Task: estimate the HSE06-D3(BJ)//r2SCAN+rVV10 result for the reaction O-AlCl2* + H2 → O-AlHCl* + HCl (co-reactant's ligand exchange; following O-H* + AlCl3 → O-AlCl2* + HCl; the grafted Al is bonded to one O and one OH of the surface) on (101)-oriented alpha-cristobalite SiO₂ with a silanol number of 4.9 OH/nm2 (all single silanols) (1.63 nm² supercell) (remark: not checked against measurements).
Answer: reactant E_ad (negative for exothermic adsorption) -0.12 eV, reaction energy from separated reactants to separated products 1.56 eV, energy change on going from infinitely separated reactants to surface-bound products, before any desorb 1.18 eV and E_des of the gas-phase product 0.39 eV